Simulation summary

Pt₂SiSnY (P4/nmm, No. 129) by DFT (r2SCAN) → density 10.83 g/cm³, energy above competing phases 23 meV/atom, cohesive energy 5.71 eV/atom, states at Fermi level 0.50 per eV per atom
FeVO4 (Cc) by r2SCAN+U → density 4.52 g/cm³ [experiment: FeVO4 (P-1): density 3650 kg/m³, or 3.65 g/cm³]
Zr3Ti2SiAs2 (Cmcm) by DFT (r2SCAN) → volume 17.7 Å³ per atom
BaBe₂N₂ (I4/mcm, No. 140) by DFT-PBE → formation energy -0.97 eV per atom
CoTe (P6₃/mmc, No. 194), j: 0.2, double counting: fixed, kelvin: 600 by PBEsol+DMFT at 600 K with J = 0.2 eV and a fixed double counting → magnetic ions' share of the states at the poorer edge of the gap by DMFT, taken as 0 if there is no gap or a wide band sets it 0.0 %
AsNV₃ (Cmcm, No. 63), ISPIN = 1 by DFT (r2SCAN) → density 6.79 g/cm³, cohesive energy 5.19 eV/atom, states at Fermi level 0.79 per eV per atom
LaVO3 (Pnma) by r2SCAN linear response → magnon bandwidth by linear response 98 meV, Curie-Weiss temperature by linear response -10 K, magnon speed by linear response 23.6 km/s, mean-field Néel temperature by linear response 241 K [experiment: Curie-Weiss temperature -300 K (very approximate, Curie-Weiss law poorly obeyed)]
C₂H₃O₂Br (P2₁, No. 4) by r2SCAN+D4 → formation energy -0.44 eV per atom
Gd₂MgTe₄ (Fd3̄m, No. 227) by DFT (r2SCAN) → net magnetic moment 0.00 μB per atom
HfN₃Ta (R3̄, No. 148) by DFT (r2SCAN) → formation energy -1.51 eV per atom
V2NiP (I-42m) by DFT-PBE → density 6.54 g/cm³, cohesive energy 5.36 eV/atom, states at Fermi level 0.74 per eV per atom
Ca₃O₆Te (R3, No. 146) by hybrid DFT (HSE06) → calculated band gap 5.26 eV